DFT results

| formula | case | theory | remark | result |
|---|---|---|---|---|
| monoclinic (P21/c) ZrO2 with Mg on 3.12% of the cation sites and compensating vacancies on 1.56% of the O sites | clamped to the polar phase's (001) plane at +3% biaxial strain, in its own lowest orientation, one quasi-random Zr31MgO63 cell | r2SCAN+rVV10 | - | average Born effective charge of Mg 2.28 e; average Born effective charge of Zr 5.25 e; average Born effective charge of O -2.62 e |
| hydroxylated α-cristobalite SiO2(101) (single silanols, 4.9 OH/nm²) | band of the skeletal bend at N bonded to two C and Mo (mixed with the skeletal bend at Mo bonded to three N and O; one mode per cell) at the reacting site after the step O-H* + Mo(NtBu)2(NMe2)2 → O-Mo(NtBu)2(NMe2)* + HNMe2, 1.6 nm² cell | PBEsol | not checked against measurements; the product may have lower forms | IR intensity per cell with the field normal to the surface 0.5 km/mol |
| Si dangling bond (Si₂Ge back-bonds) near the interface of SiO2 with Si0.5Ge0.5(001) strained to the Si lattice | 0.8 Å into the Si0.5Ge0.5 from interface 2 | r2SCAN | one site in one model; the same calculation in HSE06 failed its lab check on Si and SiC | 0/-1 trap level above the Si0.5Ge0.5 valence band edge 0.20 eV |
| (-111)-oriented β-ZrF4 surface | reaction Zr* + 4 F* + 2 Al(CH3)3(g) → Zr vacancy + ZrF2(CH3)2(g) + 2 AlF(CH3)2(g) at a top Zr atom (originally bonded to 6 F), 1.80 nm² cell | r2SCAN+rVV10 | this method missed its lab check on which materials etch | net reaction energy per atom removed 3.28 eV |
| gas-phase dissociative ionization e⁻ + SiCl3(Me-amd) → SiCl3⁺ + Me-amd + 2 e⁻ | Me-amd: N,N'-dimethylacetamidinato | B2GP-PLYP-D3(BJ)//ωB97X-D3(BJ) | not checked against measurements | thermodynamic threshold (T = 0 K) 12.28 eV |
| amorphous indium-zinc oxide (1:3 In:Zn) | Zn atom (bonded to 4 O; 3.62 Å from the defect) at interstitial H (charge +1; as a hydroxyl; nearest metals Zn at 2.5 Å, Zn at 2.5 Å, Zn at 2.6 Å, Zn at 2.6 Å and Zn at 2.6 Å) | r2SCAN | such values missed their lab check; a learned potential made the glass; includes a lasting rearrangement of the glass | C_Q (e²qQ/h) of ⁶⁷Zn -11.0 MHz; quadrupole asymmetry parameter η 0.27 |
| metal-insulator-metal stack (amorphous ZrO2, TiN(001) electrodes) | Zr atom (bonded to 5 O at 1.97 to 2.20 Å; 3.4 Å into the amorphous ZrO2 from the electrode's outer plane) in a stack | LAK ΔSCF on r2SCAN geometries | atoms' shifts narrowly missed their lab check; one small model of the interface; the stack has a lower, rebuilt form; a final state screened by an electron from the metal, up to 1 eV under the poorly screened one; the oxide's binding energies are probably too high | Zr 3d binding-energy shift from gaseous ZrF4 (Fermi-level reference for the solid, vacuum-level reference for the gas) -9.03 eV |
| Si0.5Ge0.5(100)-(2×1):H with one H per dimer atom | surface Si atom (bonded to Si and 2 Ge, and to O of the adsorbate; 0.1 Å below the adsorbate-free surface's top heavy atom) beside reacted HCOOH (turned into CH3O2 (with H from the slab, on Si)), coverage 0.82 per nm² | PBEsol ΔSCF on r2SCAN+rVV10 geometries | one random arrangement of the alloy; other products may be lower | Si 2p3/2 binding energy (referenced to the vacuum level of the adsorbate-free surface, calibrated to one measured line) 104.82 eV; Si 2p3/2 BE shift from the substrate signal 0.74 eV |